Computed values

GeAs2Te4 (R-3m) ((0001) biaxial strain, ε = +2.4%) was studied in HSE06, where its calculated minimum direct band gap equals 0.414 eV.
RbNa2Sc3S6 (Cm) (same cell size and shape as RbNa2Sc3Se6) was studied in HSE12 (remark: doubtful: a control may not isolate what it is meant to, or may not be quite as described), where its calculated minimum direct band gap equals 3.767 eV.
Sb2O2Se (I4/mmm) was studied in BEEF-vdW, where its calculated minimum direct band gap equals 1.153 eV.
Within HSEsol, MgC2 (C2/m) is found to have a calculated minimum direct band gap of 4.788 eV.
Within HSE06, Rb2AuCuTe2 (P-6m2) is found to have a calculated minimum direct band gap of 0.337 eV.
Within HISS, Cs3F2I (P-3m1) is found to have a calculated minimum direct band gap of 4.671 eV.
BCl (P4_2/nmc) (P = 1 GPa) was studied in HSE06+D3, where its calculated minimum direct band gap equals 4.269 eV.
Sb2Se2Te (R3m) (-1.2% uniaxial strain along [1-100]) was studied in LC-ωPBE, where its calculated minimum direct band gap equals 4.510 eV.
Al2BAs2Sb (Imm2) was studied in WC, where its calculated minimum direct band gap equals 1.329 eV.
Within PBEsol, Mg3ScGaO6 (R3m) is found to have a calculated minimum direct band gap of 2.724 eV.
Within LDA, YAuOSe (P4/nmm) is found to have a calculated minimum direct band gap of 0.268 eV.
Within r²SCAN+D3(BJ), ScIn3AlN5 (R3m) is found to have a calculated minimum direct band gap of 0.856 eV.
InGa5As6 (P3m1) was studied in r2SCAN, where its calculated minimum direct band gap equals 0.473 eV.
Within DD-RSH-CAM, GaAlSe2 (P-6m2) (on the lattice of GaAlTe2) is found to have a calculated minimum direct band gap of 1.444 eV.
CdGaAsS (R3m) (-1% biaxial strain in the (0001) plane) was studied in rSCAN, where its calculated minimum direct band gap equals 1.020 eV.
Within HSE06, BaAsO3 (R3m) (remark: doubtful: two programs disagree under PBEsol) is found to have a calculated minimum direct band gap of 3.199 eV.
CaV2O6 (C2/m) was studied in PBEsol+U, where its calculated minimum direct band gap equals 3.119 eV.
Na2MgHgF6 (R3) was studied in GW (G0W0 from PBEsol), where its calculated minimum direct band gap equals 6.256 eV.
When unstrained AgAlS2 (chalcopyrite, I-42d) is measured, the band gap is 3.13 eV. AgAlS2 (P3m1) ((11-20) biaxial strain, ε = -0.8%) was studied in SOGGA, where its calculated minimum direct band gap equals 1.970 eV.
AgLi2PS4 (I-42m) (under +6.75% shear between [100] and [001]) was studied in r2SCAN, where its calculated minimum direct band gap equals 2.957 eV.
In experiments on unstrained SnO (P4/nmm), the smallest direct gap is 2.27 eV. Within HLE16, SnO (Pmn2_1) (under +2.25% shear between [100] and [010]) is found to have a calculated minimum direct band gap of 2.825 eV.
Within CAM-B3LYP, Rb3AlGa2O6 (C2/m) is found to have a calculated minimum direct band gap of 8.301 eV.
LiNaGeF6 (P312) was studied in r²SCAN+SOC, where its calculated minimum direct band gap equals 7.504 eV.
NaSrP (P-62m) (on the lattice of NaBaP) was studied in HSE06@PBE, where its calculated minimum direct band gap equals 1.724 eV.
Within r2SCAN, Be2SSe (P-4m2) (P = 8 GPa) is found to have a calculated minimum direct band gap of 3.031 eV.
Within PBEsol, GaAl3Sb3As (Pmm2) (+0.75% biaxial strain in the (100) plane) is found to have a calculated minimum direct band gap of 0.456 eV.
As measured, MgSiO3 (enstatite, Pbca) has a band gap of 8.8 eV (300 K, normal-incidence specular reflectance). MgSiO3 (C2/m) was studied in HSE06, where its calculated minimum direct band gap equals 6.892 eV.
Within HSE06, Cs2GeCl2Br2 (I4/mmm) is found to have a calculated minimum direct band gap of 2.279 eV.
Ga7P3As4 (R3m) was studied in HSE06, where its calculated minimum direct band gap equals 1.720 eV and its harmonic mean of the directional hole effective masses equals 0.215 m₀.
Within HSE06, Cd2HgZn2Se5 (R3m) is found to have a calculated minimum direct band gap of 1.048 eV and a harmonic mean of the directional hole effective masses of 0.290 m₀.
Within RS-DDH, InB3N4 (P-43m) is found to have a calculated minimum direct band gap of 4.825 eV.
beta-Bi2Ti4O11 ((001) biaxial strain, ε = -2%) was studied in LDA+U, where its calculated minimum direct band gap equals 2.793 eV.